DFT-HSE06 gives Ga_Sn in AuAgSn₄ (space group C2/m) (1 in every 16 substituted) an energy of substitution of -0.09 eV.

r2SCAN+SOC predicts that Nb_Sc in ScZrRuIr (space group F-43m) (1 in every 8 substituted) has an energy of substitution of 1.74 eV.

PET-OMat-S (machine-learned potential) gives Mo_Cu in Cu (1 in every 27 substituted) an energy of substitution of 1.94 eV.

DFT-PBEsol gives Ag_Mg in Mg₂Ni₃As (space group P6₃/mmc) (1 in every 12 substituted) an energy of substitution of 0.86 eV.

r2SCAN+rVV10 gives F_N in Cu₃N (space group Pm-3m) (1 in every 8 substituted) an energy of substitution of -1.88 eV.

optB86b-vdW gives Zr substituting for Y (9-fold site) in Y2I3 (space group C2/m) (1 in 12) (remark: doubtful: it includes the strain energy of another functional's geometry) an energy of substitution of 1.28 eV.

DFT-HSE06 predicts that Li substituting for Mg (next to 8 Mg and 6 Zn) in Mg4Zn3 (space group R-3) (1 in 16) has an energy of substitution of -0.46 eV.

DFT (LDA) gives In substituting for Cu in Ti4Cu2O (space group Fd-3m) (1 in 8) (remark: doubtful: it includes the strain energy of another functional's geometry) an energy of substitution of 0.69 eV.

PET-OMat-S (machine-learned potential) gives Zn_Cu (next to 10 Co and 2 Cu) in Co₃Cu₂ (space group Cm) (1 in every 12 substituted) an energy of substitution of -0.29 eV.

TM predicts that Ta_Ti in Ti₂In₅ (space group P4/mbm) (1 in every 8 substituted) (remark: doubtful: it includes the strain energy of another functional's geometry) has an energy of substitution of 0.70 eV.

DFT-PBEsol predicts that I_Se in Be₃ZnSe₄ (space group P-43m) (1 in every 32 substituted) (remark: doubtful) has an energy of substitution of 2.48 eV.

PET-MAD-S 1.6 (machine-learned potential) predicts that Sn_Ga (next to 3 N) in GaAlNAs (space group Cm) (1 in every 9 substituted) has an energy of substitution of 1.09 eV.

DFT-HSE06 gives As_Nb in Nb₃S₄ (space group P6₃/m) (1 in every 12 substituted) an energy of substitution of 4.26 eV.

r2SCAN+SOC gives Pb_Al in Y₂Cu₃Zn₄Al (space group P-4m2) (1 in every 4 substituted) (remark: doubtful: it includes the strain energy of another functional's geometry) an energy of substitution of 0.71 eV.

DFT-HSE06 predicts that In_Al (site 1 of 3) in Cu₄ZnAl₃ (space group Pmma) (1 in every 12 substituted) (remark: doubtful) has an energy of substitution of 0.76 eV.

DFT-HSE06 predicts that Br substituting for Se in CuGa2AsSe2 (space group I-4m2) (1 in 10) (remark: doubtful: it includes the strain energy of another functional's geometry) has an energy of substitution of 1.31 eV.